compound & space group & method & remark & transverse acoustic velocity v$_T$ in polycrystalline form [km s⁻¹] & θ$_D$^el [K] \\
\hline
SrCaCu$_2$Cl$_8$ & I422, tetragonal & PET-OMat-S (machine-learned potential) & - & 1.976 & 228.1 \\
Mg$_3$HfMn$_2$N$_6$ & C2/m, monoclinic & DFT-PBEsol & not the ground state & 4.833 & 746.0 \\
Ta$_3$Nb$_3$Ga$_2$N$_2$ & Cm, monoclinic & PET-OMat-S (machine-learned potential) & - & 2.639 & 359.0 \\
Ta4MoW3N4 & I4mm & PET-OMat-S (machine-learned potential) & - & 3.179 & 453.1 \\
Hf$_3$ZrIr$_4$Sb$_4$ & P-42m, tetragonal & DFT-PBEsol & - & 2.276 & 274.4 \\
Ru$_4$Ag$_2$Cu$_5$Ni & Cm, monoclinic & PET-OMat-S (machine-learned potential) & - & 1.725 & 243.8 \\
CoNiPtCu$_4$ & C2/c, monoclinic & MACE-MPA-0 (machine-learned potential) & - & 2.310 & 334.2 \\
PbCd$_3$Se$_3$S & Cm, monoclinic & DFT-r2SCAN & - & 1.173 & 128.7 \\
Sr$_2$Mg$_2$ZnAu$_3$Ga$_4$ & Cm, monoclinic & MACE-MPA-0 (machine-learned potential) & - & 1.941 & 231.1 \\
CuZnGaS$_3$ & Cm, monoclinic & HSEsol & - & 2.917 & 366.0 \\
Cu$_4$In$_4$Se$_5$S$_3$ & Imm2, orthorhombic & PET-MAD-S 1.6 (machine-learned potential) & - & 2.042 & 239.1 \\
W$_2$Cu$_3$Pt$_9$Ni$_2$ & Fmm2, orthorhombic & MACE-MPA-0 (machine-learned potential) & - & 2.174 & 298.9 \\
MgCdZn$_2$Se$_4$ & Cm, monoclinic & DFT-PBEsol & - & 2.040 & 234.3 \\
Ag$_3$PtCu$_2$Al$_{10}$ & Amm2, orthorhombic & MACE-MPA-0 (machine-learned potential) & - & 1.605 & 217.1 \\
Nb$_2$WSi$_3$Ge$_3$ & C2, monoclinic & DFT-r2SCAN & - & 4.114 & 548.4 \\
Zr$_3$Fe$_2$Ir & P4/mmm, tetragonal & DFT-PBEsol & - & 2.245 & 298.4 \\
LiAg$_3$Pb$_4$Te$_4$F$_4$ & I-42m, tetragonal & PET-MAD-S 1.6 (machine-learned potential) & - & 1.373 & 162.7 \\
Ca$_3$Mg$_2$NbO$_6$ & C2, monoclinic & SevenNet-0 (machine-learned potential) & - & 3.718 & 538.7 \\
HfZr3Ni6 & Cm & PET-OMat-S (machine-learned potential) & - & 2.167 & 293.3 \\
MgHgCd$_6$S$_4$Se$_4$ & Pm, monoclinic & PET-MAD-S 1.6 (machine-learned potential) & - & 1.699 & 190.5 \\
Mg$_2$Ga$_2$AlVS$_6$Se$_2$ & Cm, monoclinic & MACE-MPA-0 (machine-learned potential) & - & 2.442 & 282.6 \\
FeCo$_4$Pd$_5$PtCu & Pm, monoclinic & EAM (force field) & - & 2.273 & 322.7 \\
Ba3AgAu3In2 & Cm & PET-MAD-S 1.6 (machine-learned potential) & - & 1.393 & 150.5 \\
Pd$_4$Ag$_3$AuZn$_2$ & Amm2, orthorhombic & DFT-r2SCAN & - & 1.971 & 265.0 \\